At the optB86b-vdW level, SiH2F2 (space group Fmm2) shows a density of 1.69 g/cc and a formation energy ΔEcp relative to the most competing phases of 22 meV/atom.
At the r2SCAN level, Gd3Mg5Tl4 (space group P2/m) shows a density of 7.78 g/cc, a cohesive energy of 2.69 eV/atom and a density of states at the Fermi level of 0.504 per eV per atom.
At the r2SCAN+rVV10 level, LiAlSiSe4 (space group I-4) shows a density of 3.79 g/cc, a formation energy ΔEcp relative to the most competing phases of 11 meV/atom and a cohesive energy of 3.92 eV/atom.
According to r2SCAN, Ba2Al4GeSi3 (space group P4mm) has a density of 3.85 g/cc, a formation energy ΔEcp relative to the most competing phases of 12 meV/atom, a cohesive energy of 4.02 eV/atom and a density of states at the Fermi level of 0.20 per eV per atom.
Experiment gives CuFeSe2 (eskebornite, Pm-3m) a density of 5.35 g/cm³ (directly measured). At the r2SCAN level, CuFeSe2 (space group P-42m) shows a density of 5.37 g/cc and a cohesive energy of 3.79 eV/atom.
According to r2SCAN, LaPd2O6 (space group P-31m) has a density of 6.17 g/cc, a formation energy ΔEcp relative to the most competing phases of 63 meV/atom, a cohesive energy of 4.56 eV/atom and a density of states at the Fermi level of 0.55 per eV per atom.
According to r2SCAN, La2Fe2Co12Cu3 (space group R3m) has a density of 8.39 g/cc, a cohesive energy of 4.51 eV/atom and a density of states at the Fermi level of 0.597 per eV per atom.
According to PBE, Sr2ScRuO6 (space group P21/c) has a density of 5.36 g/cc, a formation energy ΔEcp relative to the most competing phases of -47 meV/atom and a cohesive energy of 5.77 eV/atom.
At the r2SCAN level, Li2NbAs2 (space group P-3m1) shows a density of 4.94 g/cc, a cohesive energy of 3.71 eV/atom and a density of states at the Fermi level of 0.278 per eV per atom.
At the r2SCAN+rVV10 level, MgAlH4(BH4) (space group P2) shows a density of 1.19 g/cc, a formation energy ΔEcp relative to the most competing phases of 119 meV/atom and a cohesive energy of 2.85 eV/atom.
At the r2SCAN level, TlCrI3 (space group C2/c) shows a density of 5.43 g/cc, a formation energy ΔEcp relative to the most competing phases of 33 meV/atom and a cohesive energy of 2.51 eV/atom.
According to r2SCAN, YRh3In2 (space group P-3m1) (NM calculation) has a density of 9.94 g/cc, a cohesive energy of 4.92 eV/atom and a density of states at the Fermi level of 0.30 per eV per atom.
According to PBE, CePd3Al6 (space group P6/mmm) has a density of 5.93 g/cc, a formation energy ΔEcp relative to the most competing phases of 157 meV/atom, a cohesive energy of 4.19 eV/atom and a density of states at the Fermi level of 0.72 per eV per atom.
At the r2SCAN+rVV10 level, LiAlSbI7 (space group P21) shows a density of 4.45 g/cc, a formation energy ΔEcp relative to the most competing phases of 35 meV/atom and a cohesive energy of 2.53 eV/atom.
At the r2SCAN level, Cd4Bi5 (space group R-3m) shows a density of 9.56 g/cc, a formation energy ΔEcp relative to the most competing phases of 78 meV/atom, a cohesive energy of 1.67 eV/atom and a density of states at the Fermi level of 0.43 per eV per atom.
At the r2SCAN level, Nb2NiOs5 (space group Cmcm) shows a density of 17.11 g/cc, a cohesive energy of 7.38 eV/atom and a density of states at the Fermi level of 0.86 per eV per atom.
At the r2SCAN level, Y2ZnGe (space group Cmcm) shows a density of 5.96 g/cc, a cohesive energy of 3.97 eV/atom and a density of states at the Fermi level of 0.542 per eV per atom.
According to r2SCAN, TbRhBi (space group P63mc) has a density of 11.36 g/cc, a formation energy ΔEcp relative to the most competing phases of 36 meV/atom and a density of states at the Fermi level of 0.73 per eV per atom.
According to PBE, Y2B3C5 (space group Amm2) has a density of 4.45 g/cc, a formation energy ΔEcp relative to the most competing phases of 123 meV/atom, a cohesive energy of 6.90 eV/atom and a density of states at the Fermi level of 0.20 per eV per atom.
According to r2SCAN, ThTi2N4 (space group Pnma) has a density of 6.64 g/cc, a formation energy ΔEcp relative to the most competing phases of 45 meV/atom and a cohesive energy of 6.63 eV/atom.
As measured, Mg2SiO4 (Pnma) has a density of 3.2 g/cm³ (theoretical density). At the r2SCAN level, Mg2SiO4 (space group I-42d) shows a density of 3.02 g/cc, a formation energy ΔEcp relative to the most competing phases of 59 meV/atom and a cohesive energy of 5.80 eV/atom.
At the r2SCAN level, K2TcI6 (space group P21/c) shows a density of 4.27 g/cc, a formation energy ΔEcp relative to the most competing phases of -28 meV/atom and a cohesive energy of 2.64 eV/atom.
According to r2SCAN, BaZn2Bi2 (space group P4/nmm) has a density of 7.91 g/cc, a cohesive energy of 2.33 eV/atom and a density of states at the Fermi level of 0.33 per eV per atom.
According to r2SCAN, LiBeCl3 (space group C2) has a density of 1.92 g/cc, a formation energy ΔEcp relative to the most competing phases of 41 meV/atom and a cohesive energy of 3.64 eV/atom.
According to PBE, Er3Pd4Sn4 (space group Immm) has a density of 9.76 g/cc, a formation energy ΔEcp relative to the most competing phases of 60 meV/atom and a density of states at the Fermi level of 0.68 per eV per atom.
At the r2SCAN level, PbMnO(BO3) (space group Pnma) shows a density of 6.43 g/cc, a formation energy ΔEcp relative to the most competing phases of -24 meV/atom and a cohesive energy of 5.46 eV/atom.
According to r2SCAN+U, Al5CrO8(OH)2 (space group P1) has a density of 4.02 g/cc and a formation energy ΔEcp relative to the most competing phases of 31 meV/atom.
At the r2SCAN level, Y2Te4O11 (space group C2/c) shows a density of 5.80 g/cc, a formation energy ΔEcp relative to the most competing phases of -12 meV/atom and a cohesive energy of 4.85 eV/atom.
At the r2SCAN level, Gd4C2NF (space group R3m) shows a density of 8.13 g/cc, a cohesive energy of 6.00 eV/atom and a density of states at the Fermi level of 0.039 per eV per atom.
According to PBE, TiCoSi (space group Pnma) has a density of 5.73 g/cc, a cohesive energy of 5.77 eV/atom and a density of states at the Fermi level of 0.92 per eV per atom.
According to r2SCAN, Ra2AcTaO6 (space group C2/m) has a density of 9.15 g/cc, a formation energy ΔEcp relative to the most competing phases of -17 meV/atom and a cohesive energy of 6.42 eV/atom.
According to r2SCAN, NaAl(CO3)2 (space group R-3c) has a density of 2.88 g/cc and a cohesive energy of 5.78 eV/atom.